## trigonal CrO6VW [#163]
r2SCAN+U results
mean spins with what they induce (Cr): 3 μB
mean spins with what they induce (V): 2 μB

## monoclinic Ca3Fe2Ga2O10 [#7]
r2SCAN+U results
mean Bader basin volume (Ca): 11.5 Å³
mean Bader basin volume (Fe): 7.2 Å³
mean Bader basin volume (Ga): 8.9 Å³
mean Bader basin volume (O): 14.4 Å³

## tetragonal Ba3Br2O5Sc2 [#139]
r2SCAN+rVV10 results
electron density of states mass: 0.94 m_e
effective density of conduction states at 300 K: 2.3e+19 per cm³
distance to the next conduction band: 0.00 eV
hole mass: 2.5 m_e
hole density of states mass: 4.1 m_e
effective density of valence states at 300 K: 2.1e+20 per cm³

## cubic Mg6NiO8 [#225]
r2SCAN+U results
distance to the next valence band: 0.00 eV

## tetragonal Ba2Cu3ErO6 [#123]
r²SCAN results
remark: 4f levels left out; 4f moments left out
gap slope with pressure: 53.3 meV/GPa
calculated gap slope with log volume: -5.13 eV
calculated least direct gap slope with log volume: -6.53 eV
log moment slope with log volume: 0.01
hydrostatic bulk modulus: 96.3 GPa

## tetragonal CuLa4Zn [#123]
r²SCAN results
net moment: 0.34 μB/atom

## triclinic C9H7BrO2 [#1]
r2SCAN+rVV10 results
elastic constant (C11): 27.0 GPa
elastic constant (C12): 7.2 GPa
elastic constant (C13): 6.2 GPa
elastic constant (C22): 25.3 GPa
elastic constant (C23): 14.4 GPa
elastic constant (C33): 28.2 GPa

## trigonal cesium nonachlorodibismuthate [#164]
r2SCAN+rVV10 results
bulk over shear modulus: 1.86
longitudinal sound speed: 2.58 km/s
transverse sound speed: 1.44 km/s
mean sound speed: 1.61 km/s
Debye temperature: 149 K
minimum lattice thermal conductivity: 0.30 W/(m K)

## monoclinic AuSi3Y [#10]
r²SCAN results
volume: 18.7 Å³/atom

## trigonal Cu2HfP2 [#164]
r²SCAN results
colour CIELAB (L*): 71
colour CIELAB (a*): 0.00
colour CIELAB (b*): -3
colour CIELAB (C*): 3

## tetragonal AgAu2In [#119]
r²SCAN results
mean Bader basin volume (Au): 20.3 Å³
mean Bader basin volume (Ag): 16.6 Å³
mean Bader basin volume (In): 16.2 Å³

## MgCu2Si [Cmcm]
r²SCAN results
interband ε2 (3 eV): 11
interband ε2 (5 eV): 6.2

## tetragonal CuRhTiZn [#119]
r²SCAN results
interband ε2 (3 eV): 19
interband ε2 (5 eV): 7.4

## Ti2Ru5GeB2 [P4/mbm]
r²SCAN results
nearest neighbours (Ru–B): 2.16 Å
nearest neighbours (Ru–Ge): 2.53 Å
nearest neighbours (Ti–B): 2.60 Å

## C28H40Cl4N2Nb [P1]
r2SCAN+rVV10 results
magnetisation: 0.016 T

## orthorhombic AuCaGe2 [#63]
r²SCAN results
states at the Fermi level per eV per atom of its element (Ca 3d): 0.22
states at the Fermi level per eV per atom of its element (Au 5d): 0.085
states at the Fermi level per eV per atom of its element (Ge 4s): 0.060
states at the Fermi level per eV per atom of its element (Ge 4p): 0.29

## orthorhombic Ag5GaMgZn2 [#36]
r²SCAN results
states at the Fermi level per eV per atom of its element (Ag 4d): 0.047
states at the Fermi level per eV per atom of its element (Zn 3d): 0.005
states at the Fermi level per eV per atom of its element (Ga 4s): 0.084
states at the Fermi level per eV per atom of its element (Ga 4p): 0.54

## monoclinic Ca2Ge3InIr2 [#8]
r²SCAN results
energy of formation: -0.60 eV/atom

## Y7AsP5 [Cmcm]
r²SCAN results
calculated band gap: 0.00 eV

## monoclinic CaCuSr [#12]
r²SCAN results
electrons per atom (filled shells, Cu 3d): 9.9
band centre from the Fermi level (filled shells, Cu 3d): -2.95 eV

## cubic AlGaGe [#216]
r²SCAN results
electrons per atom (filled shells, Ge 4s): 1.4
band centre from the Fermi level (filled shells, Ge 4s): -7.98 eV
electrons per atom (filled shells, Ge 4p): 2.6
band centre from the Fermi level (filled shells, Ge 4p): -3.43 eV

## orthorhombic Li6NiO4 [#59]
r2SCAN+U results
nearest neighbours (Li–O): 1.88 Å
nearest neighbours (Ni–O): 1.98 Å

## In2SnSbTe4 [P2/m], 119Sn Mössbauer spectrum
r2SCAN+rVV10 results
isomer shift against CaSnO3 or SnO2 (Sn): 3.36 mm/s
quadrupole splitting (Sn): 0.03 mm/s

## tetragonal HfNbSn [#129]
r²SCAN results
interband ε2 (0.5 eV): 46
interband ε2 (0.75 eV): 37
interband ε2 (1 eV): 33
interband ε2 (1.25 eV): 31
interband ε2 (1.5 eV): 24
interband ε2 (2 eV): 18

## orthorhombic barium pyrophosphate
r²SCAN results
mean Bader basin volume (Ba): 24.3 Å³
mean Bader basin volume (P): 2.9 Å³
mean Bader basin volume (O): 16.9 Å³

## TaSe2 [P-6m2]
r2SCAN+rVV10 results
electrons per atom (filled shells, Ta 5d): 3.9
electrons per atom (filled shells, Se 4p): 4.3
band centre from the Fermi level (filled shells, Se 4p): -3.19 eV

## tetragonal As2Pd7Zn [#139]
r²SCAN results
states at the Fermi level: 0.35 per eV per atom

## trigonal AgF6KTe [#143]
r²SCAN results
volume: 15.6 Å³/atom

## monoclinic AlAu6Zr2 [#12]
r²SCAN results
plasma frequency: 3.58 eV
rms Fermi velocity: 5.83 ×10⁵ m/s
resistivity times mean free path: 23.6 ×10⁻¹⁶ Ω m²
lowest plasma frequency: 3.10 eV
highest plasma frequency: 4.11 eV
resistivity times mean free path along best axis: 17.5 ×10⁻¹⁶ Ω m²

## monoclinic Cu3Ni2O6Rh [#12]
r2SCAN+U results
states at the Fermi level: 0.40 per eV per atom

## monoclinic Ag2Au4Zn3 [#12]
r²SCAN results
colour CIELAB (L*): 89
colour CIELAB (a*): 3
colour CIELAB (b*): 9
colour CIELAB (C*): 10

## orthorhombic Ca3Ge4Zn4 [#71]
r²SCAN results
mean Bader charge (Ca): 1.36 e
mean Bader charge (Zn): 0.07 e
mean Bader charge (Ge): -1.09 e